Simulation summary

Formula	Symmetry	System	Method	Remark	Result
bare copper (111) substrate	-	band of the symmetric C-H stretch of CH3 bonded to Si (3 modes per cell) at the reacting site after the step SiMe3(NMe2) → SiMe3* + NMe2*, lateral cell size 0.9 nm²	rev-vdW-DF2	the product may have lower forms	avg. bond length (stretching bonds) 1.105 Å
splitting of surface-bound MoOI2 into surface-bound MoOI and one iodine adatom on the molybdenum/silicon-terminated (110) face of tetragonal MoSi2	-	-	harmonic transition-state theory on optB88-vdW//rev-vdW-DF2	the same calculation in rev-vdW-DF2 missed its lab check on barriers; the saddle has no imaginary mode on a rigid slab	log10 of the forward rate constant in s⁻¹ at 200 °C 7.6; log10 of the forward rate constant in s⁻¹ at 300 °C 8.4; log10 of the forward rate constant in s⁻¹ at 400 °C 9.0; log10 k_b (s⁻¹ per site, unit coverages) at 300 °C 10.9
aqueous conversion of [Co(C3H3O4)(H2O)5]²⁺ (octahedral, singlet, ligand bound by 1 carboxyl O, protonated at carboxyl O) to [Co(C3H4O4)(OH)(H2O)4]²⁺ (octahedral, quintet, ligand bound by 1 carboxyl O, protonated at carboxyl O ×2)	-	balanced by liquid water; ligand, in any protonation state: malonate	r2SCAN-D4/SMD//B3LYP-D4 with no outer waters	not checked against measurements	standard Gibbs energy change (ΔG°, 25 °C) 34.7 kJ mol⁻¹
near-interface Ge dangling bond with three Ge back-bonds at GeO2/Ge(001)	-	0.9 Å into the Ge from interface 1, total charge 0, reaction: among the atoms of Ge• + NH3, a step that breaks Ge-Ge and N-H and forms Ge-H and Ge-N	RPBE	one path at one site in one model; may include a change elsewhere in the stack; not checked against measurements	initial-state energy on the reaction path, measured from the bare neutral dangling bond and isolated NH3 0.19 eV
crystalline BAs (F-43m) containing 6.25 Mg_B impurities per hundred B sites (2.3×10²¹ cm⁻³)	-	neutral dopants in a periodic supercell, undoped r2SCAN lattice parameters, without SOC	LAK on r2SCAN geometries	the same calculation in HSE06 missed its lab check	theoretical change in E_g with doping (host-like valence edge to host-like conduction edge) -0.283 eV
IrF6 + CH3C(O)OH → Ir(CH3C(O)O)F5 + HF (protonolysis, gas phase)	-	-	PBE0-D3(BJ)//ωB97X-D3(BJ)	the same calculation in ωB97M-V missed its lab check on activation energies; strong spin-orbit coupling is left out	enthalpy of activation at 298 K relative to the separated reactants on the quartet path 132.5 kJ mol⁻¹
O vacancy near the interface of SiO2 on polar GaN surfaces	-	6.1 Å into the amorphous SiO2 from interface 1, the Ga face, (0001), of GaN against SiO2, total charge 0, reaction: Si-Si + HF → Si-F + H-Si	r2SCAN + harmonic transition-state theory	one path at one site in one model; may include a change elsewhere in the stack; only H's modes are counted; no tunnelling; not checked against measurements	forward H/D kinetic isotope effect at 125 °C 4.3; forward H/D kinetic isotope effect at 400 °C 2.5; factor by which the reverse reaction is faster with hydrogen than with deuterium at 125 °C 2.7; factor by which the reverse reaction is faster with hydrogen than with deuterium at 400 °C 1.9
a-Ga-Zn-O (Ga:Zn = 1:2) containing an F_i defect	-	site where it relaxes to a fluoride ion in the -1 charge state, d(F–Ga) = 1.92 Å, d(F–Zn) = 2.25, 2.31 Å, E_F = E_C, μ_F = ½E(F2)	DFT-HSE06	a learned potential made the glass; not checked against measurements; one site in one model; includes a lasting rearrangement of the glass	charged-state formation energy (q = -1) -3.07 eV
diamond cubic Si	#227	Cr_i-Ga_Si, net magnetization 4 μB (q = +1), 5 μB (q = 0)	HISS	-	mass-weighted structural difference ΔQ = (Σ m_i ΔR_i²)^½ between charge states +1 and 0 1.21 amu^½ Å; largest single-atom relaxation between charge states +1 and 0 0.08 Å
interstitial O in amorphous In-Ga-Zn-O with an In:Ga:Zn atomic ratio of 3:2:1	-	E_F at the CBM, referenced to ½O2	DD-PBE0	a learned potential made the glass; not checked against measurements, and a related check on crystals missed	formation energy spread (1σ) over sites at charge -2 0.27 eV
hexagonal GaN	-	Ca_Ga-Al_Ga, charge +1, spin 1, about C1 symmetry, nucleus: Ca with 4 N at 2.19 to 2.27 Å, part of the defect, 2.27 Å from the atom with the most spin	DD-PBE0 on HSE06 geometries	-	site spin magnetisation (Voronoi-cell integration) 0.082 electrons
Co	P63/mmc	in uniaxial strain normal to (0001), lateral lattice held	DFT-PBEsol	past the first instability in PBEsol	μ_tot (per 2-atom cell, 12% tensile strain) 3.38 μB; μ_tot (per 2-atom cell, 15% tensile strain) 3.43 μB; μ_tot (per 2-atom cell, 18% tensile strain) 3.47 μB; μ_tot (per 2-atom cell, 21% tensile strain) 3.51 μB; μ_tot (per 2-atom cell, 24% tensile strain) 3.55 μB; μ_tot (per 2-atom cell, 27% tensile strain) 3.58 μB
amorphous Ga-Zn-O with Ga:Zn = 1:5	-	Zn atom (bonded to 4 O; 3.45 Å from the defect) at an O vacancy holding one H (charge +1; as H on metal; the missing O was bonded to 4 Zn; nearest metals Zn at 1.6 Å, Zn at 2.0 Å, Zn at 2.1 Å, Zn at 2.9 Å and Zn at 3.5 Å)	DFT-r2SCAN	not checked against measurements; a learned potential made the glass; without the cell's charged background, about 0.2 eV higher per unit of positive charge; with the core hole its sign may differ	Zn 1s binding energy shift without final-state effects, relative to the Zn average in the defect-free film -0.49 eV; initial-state ΔBE(Zn 1s) vs. the same atom without the defect -0.13 eV
hexagonal La2O3	#164	Zr_La-Hf_La, charge +1, spin 1/2, about Cs symmetry, nucleus: Hf with 6 O at 2.12 to 2.14 Å, part of the defect, 4.0 Å from the atom with the most spin	r2SCAN on HSE06 geometries	this charge is never the stable one; the isotropic part lacks core polarization	isotropic hyperfine coupling constant of ¹⁷⁷Hf 17.4 MHz; ¹⁷⁷Hf anisotropic hyperfine parameter b (A∥ = a + 2b) 0.57 MHz
cubic diamond (C)	-	S_C-B_C, charge 0, spin 1/2, about Cs symmetry, nucleus: S with 3 C at 1.70 to 1.76 Å and 1 B at 1.72 Å, part of the defect and with the most spin	DFT-HSE06	-	site spin magnetisation (Voronoi-cell integration) 0.345 electrons; N_s↑ − N_s↓ in the atom's PAW sphere 0.018 electrons; local p-channel spin population (PAW-sphere projection) 0.142 electrons; d-orbital spin population in the atom's PAW sphere 0.118 electrons
reaction Si3H8* → SiH3SiHSiH3* + H* on Si-terminated IrSi(011) (axes b < a < c) precovered with 5.1 F per nm²	-	simulation cell of 1.57 nm² in the surface plane	rev-vdW-DF2	this method missed its lab check on clean surfaces' barriers; a bond is so stretched that an adsorbate may be little more than its pieces; an adsorbed state may be short-lived; the saddle is mainly another motion than the bond's breaking	reverse barrier height, E_b,rev, from products at infinite separation on the surface 1.96 eV
monoclinic P21/c HfO2 with 6.25% cation-site Nd doping and 1.56% of O sites vacant for charge compensation	-	epitaxially strained to the (111) plane of the polar phase at +2% biaxial strain, in its own lowest-energy orientation, single Hf30Nd2O63 SQS	DFT-PBEsol	not checked against measurements	energy relative to the polar orthorhombic Pca2_1 film -10.6 meV per formula unit
Ge	#227	ordered alloy formed by replacing 1 out of every 16 Ge atoms with C, neutral Ge15C supercell, space group F-43m, (111)[11-2] shear, all other stress components relaxed	DFT-r2SCAN	-	elastic strain energy per atom at a shear strain of 21% 105.0 meV atom⁻¹; elastic strain energy per atom at a shear strain of 24.5% 133.6 meV atom⁻¹; elastic strain energy per atom at a shear strain of 28% 162.7 meV atom⁻¹; elastic strain energy per atom at a shear strain of 31.5% 191.6 meV atom⁻¹; elastic strain energy per atom at a shear strain of 35% 219.5 meV atom⁻¹
4H-SiC	-	F_i-Be_Si, global-minimum configuration found for each charge state	DD-r2SCAN	the pair may not be bound; its two charges lie on unlike sites or axes; not checked against measurements	(-/3-) charge transition level above the VBM 2.89 eV; shift per unit pressure of the (-1/-3) defect level measured from the valence band edge, E_T − E_V 4 meV/GPa; pressure coefficient of the depth of the (-1/-3) charge transition level below the conduction band edge -1 meV/GPa
Pt(111)-(2×2)-O (θ = 1/4, fcc sites)	-	Cl atom (bonded to Pt of the surface) of reacted SiMe3Cl (split into C3H9Si (on O) and Cl (on Pt)), surface concentration Γ = 0.94 nm⁻²	PBEsol ΔSCF on r2SCAN+rVV10 geometries	not checked against measurements; other products may be lower	core-level Cl 2p3/2 binding-energy shift (relative to Cl bonded to Si in gaseous SiMe3Cl, after adding the adsorbate-free surface's work function) -2.53 eV
transition state of the gas-phase oxidative addition Rh(hfac)(CO) + CH3OH → RhH(CH3O)(hfac)(CO)	-	singlet path; hfac: hexafluoroacetylacetonate	ωB97X-D3(BJ)	-	breaking O–H bond length 1.55 Å; bond order (Mayer) of the O–H bond undergoing cleavage 0.26; Rh-O distance (forming bond) 2.00 Å; forming-bond Rh-O Mayer BO 0.66; Rh-H distance (forming bond) 1.53 Å; forming-bond Rh-H Mayer BO 0.75
a bilayer of ZrSSe (Se-Zr-S from the bottom) on SnS2 in AbC AbC stacking	-	sites lettered from the bottom, anions in capitals, strained to a common lattice	rev-vdW-DF2	not checked against measurements	valence-band maximum (VBM) vs. vacuum above the slab -5.975 eV; conduction-band minimum (CBM) measured from the upper-surface vacuum level -5.488 eV
hydroxylated α-quartz SiO2(10-10) with 7.6 vicinal silanols nm⁻²	-	etch step (*O)SiF3 + HF(g) + NH3(g) → *OH + NH3(g) + SiF4(g) (HF breaking the last Si-O back bond, with NH3 as the proton's relay; once the site has reacted with 2 HF), periodic slab with a lateral area of 1.31 nm²	r2SCAN+rVV10	this method missed its lab check on barriers; a higher saddle may lie on the way; a proton is already shared or passed in the adsorbed state	activation energy E_a with respect to the adsorbed reactant state 1.38 eV
short-circuited Ir(001)/PbTiO3(001)/Ir(001) capacitor with a tetragonal P4mm film	-	16 cation planes thick, ending in TiO2 below and PbO above, fcc Ir strained to fit the film, abrupt single-domain model, polarized away from the top interface, planes counted from the interface that the polarization points away from	r2SCAN+rVV10	not checked against measurements	layer-resolved out-of-plane cation–anion polar shift (cation layer 1) 0.45 Å; layer-resolved out-of-plane cation–anion polar shift (cation layer 2) 0.23 Å; layer-resolved out-of-plane cation–anion polar shift (cation layer 3) 0.33 Å; layer-resolved out-of-plane cation–anion polar shift (cation layer 4) 0.26 Å; layer-resolved out-of-plane cation–anion polar shift (cation layer 5) 0.33 Å; layer-resolved out-of-plane cation–anion polar shift (cation layer 6) 0.26 Å
HfC	#225	vacancy-assisted Ta migration, on the Hf sublattice, in a pair with one Hf vacancy	RPBE on r2SCAN geometries	not checked against measurements	vacancy–solute binding energy, positive for attraction 0.19 eV
cubic Y2O3	-	Cl_O defect, net magnetization 1 μB (q = 0), 2 μB (q = -1)	DD-r2SCAN	the host also self-traps holes; such values missed their lab check	E_em for hole capture at q = -1 (vertical, if radiative) 4.49 eV
S-doped Σ5 (210)[001] symmetric tilt grain boundary of bcc W	-	0.90 nm² per solute atom	RPBE	only its sign in r2SCAN was checked against measurements	Rice-Wang embrittlement energy per solute atom, signed negative for embrittlers and positive for cohesion enhancers, solute not redistributed after cleavage -2.37 eV
IrO2	P42/mnm	Na migration by the interstitial mechanism	DFT-r2SCAN	-	Q_Bader(Na), lowest-energy state 0.83 e; magnetic moment of the sodium atom in the minimum-energy configuration 0 μB; defect relaxation volume in the ground state 7.8 Å³; shortest Na-O distance in the lowest-energy state 1.99 Å; shortest Na-Ir distance in the lowest-energy state 2.40 Å
RuO2	#136	rutile-type structure, uniaxial tension along [001], other stresses relaxed	DFT-r2SCAN	not checked against measurements; approximate; only a few wavevectors were tested	true stress at the onset of the first instability (soft phonon mode) 49.0 GPa; relative elongation ΔL/L_0 at the first loss of stability 13.3 %
HfZrO4	#7	V_O-Si_Hf, at an O site coordinated by 2 Hf and 1 Zr (mean distance 2.11 Å), magnetic moment 0 μB in charge state 0 and 1 μB in charge state -1, metastable configuration in charge state -1	DD-r2SCAN	it has rearranged away from the named sites; the host also self-traps holes; such values missed their lab check	free-to-bound emission linewidth at 0 K (hole capture in charge state -1) 0.51 eV
HfN	Fm-3m	randomly placed W atoms on Hf sites, 12.0 per 100 lattice sites, or 24% of the Hf sites	LDA on PBEsol geometries	-	N(E_F) 0.26 states/(eV atom)
initially bare Ru(10-10), then modified (added O: 1.1 per nm²)	-	recoil ejection of O from the surface, kick along the outward normal to the O atom, which has 3 O-Ru bonds to the surface and is outermost, 0.92 nm² cell at 0 K	r2SCAN+rVV10 on r2SCAN geometries	the same calculation in r2SCAN missed its lab check on differences between elements' cohesive energies; r2SCAN probably overstates the slab's magnetism	frozen-geometry removal energy E_rem of neutral O 5.80 eV